Computed values

crystal; case; theory; remark; vertical -1 → -2 transition level above the valence band maximum of orthorhombic Hf₀.₅Zr₀.₅O₂ [eV]; E(q = -2, geometry of q = -1) − E(q = -2, relaxed geometry) [eV]; mass-weighted atomic displacement on charge capture or emission, ΔQ (-1/-2) [amu^½ Å]
O interstitial near the o-Hf₀.₅Zr₀.₅O₂(100)/a-Al₂O₃ interface; 4.1 Å into the amorphous Al2O3 from interface 1, bonded to 3 Al at charge 0, bonded to 3 Al at charge -2; HSE06 hybrid DFT; "one site in one model; a metastable level; its depth differs with its charge; this method missed its lab check; includes rebonding"; 4.37; 2.67; 15.4